Simulation summary

HSE06 run on BiSn2Ga2(100) surface (space group P4/mbm, tetragonal), 12.8 Å film finished: theoretical E_g = 0.00 eV